Simulation summary

At the r2SCAN+rVV10 level, trichloro(propyl)silane adsorbed on TiN (100), bare (1.16 nm² cell) shows a minimum interatomic distance between Si of the adsorbed molecule and N of the substrate surface of 1.72 Å, a minimum interatomic distance between Cl of the adsorbed molecule and Ti of the substrate surface of 2.50 Å, a maximum Si-Cl bond elongation upon adsorption of 17 % and a sum of the Bader net atomic charges over the adsorbed molecule of -0.04 e. At the r2SCAN+rVV10 level, SiH3Cl adsorbed on amorphous Si2N2O functionalized with NH2 at 1.7/nm², OH at 3.4/nm² and NH at 3.4/nm² (1.18 nm² cell) (remark: one patch of a glass that a learned potential made; the slab has a lower form) shows a minimum interatomic distance between Si of the adsorbed molecule and N of the substrate surface of 3.03 Å and a sum of the Bader net atomic charges over the adsorbed molecule of -0.01 e.